First-principles data

* Na2LaBiTe3S [Pm]: OFR2 excess enthalpy over a mechanical mixture of P2/m Na2LaBiTe4 and P2/m Na2LaBiS4 6.024 meV per atom